First-principles data

hexagonal Co₃Si in No. 194, silver atom occupying a silicon lattice site (AgSi), 1 of 6 replaced by DFT-HSE06 (remark: doubtful: the cells may be in different spin or electronic states, so their differences needn't come from the stated change) -> D(E) averaged from about 0.4 eV below to about 0.4 eV above EF 0.305 states/eV per atom
La2Cu3GaGe4 in P-4m2, In substituting for Ge (site 1 of 3), 1 in 16 by DFT-r2SCAN -> D(E) averaged from about 0.4 eV below to about 0.4 eV above EF 0.256 states/eV per atom
Co3NiCu10 in C2 by HISS -> D(E) averaged from about 0.4 eV below to about 0.4 eV above EF 0.237 states/eV per atom, DOS spin polarization near EF -9.73 %, maximum site-projected spin moment 1.953 Bohr magnetons
tetragonal HfTi₂Al₄ in No. 139, lead atom occupying an aluminum lattice site (PbAl), 1 of 16 replaced by rev-vdW-DF2 -> D(E) averaged from about 0.4 eV below to about 0.4 eV above EF 0.708 states/eV per atom
tetragonal Ti₂NbAl₅ in No. 139, gallium atom occupying an aluminum lattice site (GaAl) (next to 8 Al and 4 Nb), 1 of 25 replaced by DFT-r2SCAN -> D(E) averaged from about 0.4 eV below to about 0.4 eV above EF 0.546 states/eV per atom
trigonal MgAl₂₃N₁₆As₈ in No. 156 by DFT-r2SCAN -> D(E) averaged from about 0.4 eV below to about 0.4 eV above EF 0.070 states/eV per atom
hexagonal Sr₂NiCuSb₂ in No. 187 by DFT-r2SCAN (remark: doubtful) -> D(E) averaged from about 0.4 eV below to about 0.4 eV above EF 0.414 states/eV per atom
monoclinic LaPt₂PdSi₂ in No. 12, aluminum atom occupying a platinum lattice site (AlPt), 1 of 8 replaced by MGGAC -> D(E) averaged from about 0.4 eV below to about 0.4 eV above EF 0.448 states/eV per atom